First-principles data

- ordered GaSi0.5Ge0.5O3 (No. 157): DFT (r2SCAN) formation energy -2.1 eV per atom
- intermetallic Co8NiPt2 (No. 8): DFT (r2SCAN) formation energy -0.1 eV per atom
- intermetallic TiIr (No. 63), (010)-oriented surface, 8.2 Å thin film: DFT (r2SCAN) work function φ 4.4 eV
- LaAu4ZnAl2 (R-3m), Cu substituting for Zn, 1 in 4: DFT (r2SCAN) lattice constant a 4.400 Å, lattice parameter c 27.49 Å, ⟨dNN⟩ (dopant site, 8-fold coordination) 2.683 Å, relative change in volume per atom -0.429 %